Computed values

r²SCAN+rVV10 run on Zr5BSb3 [P63/mcm] finished: average volume per atom = 19.9 Å³/atom
r²SCAN run on Ga₃Gd₆Pd [#38] finished: average volume per atom = 25.7 Å³/atom